DFT-r2SCAN gives Al2 Rh1 Zn1 [P3̄m1] a calculated density of 6.16 g/cm^3, a cohesive energy per atom of 4.17 eV/atom and a density of states at the Fermi level of 0.241 per eV per atom. DFT-r2SCAN gives B13 C1 Sc1 [Ima2] a calculated density of 2.88 g/cm^3, an E_hull (compound itself excluded from the hull) of -50 meV/atom and a cohesive energy per atom of 6.43 eV/atom. r2SCAN+rVV10 predicts that Ra2CdO3 [C2/c] has a calculated density of 8.40 g/cm^3, an E_hull (compound itself excluded from the hull) of 1 meV/atom and a cohesive energy per atom of 4.38 eV/atom. r2SCAN+rVV10 predicts that Ag1 In3 Se3 Te2 [P1] has a calculated density of 5.69 g/cm^3, an E_hull (compound itself excluded from the hull) of 17 meV/atom and a cohesive energy per atom of 3.19 eV/atom. DFT-r2SCAN predicts that H2 Mg1 O4 Sn1 [C2/m] has a calculated density of 4.32 g/cm^3, an E_hull (compound itself excluded from the hull) of 23 meV/atom and a cohesive energy per atom of 4.49 eV/atom. DFT-PBEsol gives Ba1 N2 Zr1 [P4/nmm] a calculated density of 5.99 g/cm^3 and an E_hull (compound itself excluded from the hull) of -99 meV/atom. DFT-r2SCAN gives Cs1 Cu2 Pa1 Se4 [C2/m] a calculated density of 5.83 g/cm^3, an E_hull (compound itself excluded from the hull) of -69 meV/atom and a cohesive energy per atom of 4.30 eV/atom. r2SCAN+rVV10 gives MnIn31As31Se [R3m] a calculated density of 5.56 g/cm^3, an E_hull (compound itself excluded from the hull) of 13 meV/atom, a cohesive energy per atom of 3.23 eV/atom and a density of states at the Fermi level of 0.00 per eV per atom. In experiments on La2O2S (P-3m1), the density is 5.87 g/cm³ (293 K). r2SCAN+rVV10 gives hexagonal lanthanum oxysulfide a calculated density of 5.78 g/cm^3, an E_hull (compound itself excluded from the hull) of -117 meV/atom and a cohesive energy per atom of 6.95 eV/atom. DFT-r2SCAN predicts that Gd2TiO5 [Pnma] has a calculated density of 6.60 g/cm^3, an E_hull (compound itself excluded from the hull) of -33 meV/atom and a cohesive energy per atom of 7.03 eV/atom. DFT-r2SCAN gives Al1 Cu2 Ga1 S2 Se2 [C2] a calculated density of 4.62 g/cm^3, an E_hull (compound itself excluded from the hull) of 30 meV/atom and a cohesive energy per atom of 3.89 eV/atom. DFT-r2SCAN gives B2 Cl1 Mg2 N5 Y2 [R3̄m] a calculated density of 3.51 g/cm^3, an E_hull (compound itself excluded from the hull) of 42 meV/atom and a cohesive energy per atom of 5.64 eV/atom. DFT-r2SCAN gives Al1 Co5 Y12 [Immm] a calculated density of 5.19 g/cm^3, an E_hull (compound itself excluded from the hull) of -2 meV/atom, a cohesive energy per atom of 4.39 eV/atom and a density of states at the Fermi level of 0.66 per eV per atom. DFT-r2SCAN predicts that TmLu3Al8 [R3m] has a calculated density of 6.57 g/cm^3, an E_hull (compound itself excluded from the hull) of 0 meV/atom and a density of states at the Fermi level of 0.57 per eV per atom. r2SCAN+rVV10 predicts that Al1 Na1 Te2 [Fdd2] has a calculated density of 4.03 g/cm^3 and a cohesive energy per atom of 3.28 eV/atom. r2SCAN+rVV10 predicts that Ta2 Te3 [C2/m] has a calculated density of 9.34 g/cm^3, an E_hull (compound itself excluded from the hull) of -20 meV/atom, a cohesive energy per atom of 5.26 eV/atom and a density of states at the Fermi level of 0.32 per eV per atom. DFT-r2SCAN gives Gd1 H3 Lu2 O3 [I4̄m2] a calculated density of 8.70 g/cm^3, an E_hull (compound itself excluded from the hull) of 8 meV/atom and a cohesive energy per atom of 5.58 eV/atom. DFT-r2SCAN gives Ca1 In1 La1 O6 Sn1 [Pc] a calculated density of 6.36 g/cm^3, an E_hull (compound itself excluded from the hull) of 16 meV/atom and a cohesive energy per atom of 5.52 eV/atom. r2SCAN+rVV10 predicts that Ag2 C16 Gd1 N12 Rh1 [Pm] has a calculated density of 2.82 g/cm^3, an E_hull (compound itself excluded from the hull) of 553 meV/atom and a cohesive energy per atom of 5.78 eV/atom. r2SCAN+rVV10 predicts that Ge2 O9 Ti1 Zn3 [P3̄] has a calculated density of 5.93 g/cm^3, an E_hull (compound itself excluded from the hull) of 34 meV/atom and a cohesive energy per atom of 4.99 eV/atom. DFT-r2SCAN predicts that Ag15 Al7 B8 Gd1 H1 O32 [P1] has a calculated density of 6.10 g/cm^3, an E_hull (compound itself excluded from the hull) of 99 meV/atom and a cohesive energy per atom of 5.24 eV/atom. DFT-r2SCAN predicts that Bi4 Mg1 O9 [P2/c] has a calculated density of 8.38 g/cm^3, an E_hull (compound itself excluded from the hull) of 68 meV/atom and a cohesive energy per atom of 3.90 eV/atom. r2SCAN+rVV10 predicts that B1 Bi1 S3 [R3̄] has a calculated density of 4.73 g/cm^3, an E_hull (compound itself excluded from the hull) of 101 meV/atom and a cohesive energy per atom of 3.98 eV/atom. r2SCAN+rVV10 gives Bi1 In1 S3 [Pnma] a calculated density of 6.16 g/cm^3, an E_hull (compound itself excluded from the hull) of 31 meV/atom and a cohesive energy per atom of 3.48 eV/atom.